Calculated properties

Fe6Ni8AlGa (Cmmm); HSE06 (remark: doubtful: it includes the strain energy of another functional's geometry); energy of mixing ΔE_mix (reference states: Fe₃Ni₄Ga and Fe₃Ni₄Al, both in space group I4/mmm): -0.028 meV/atom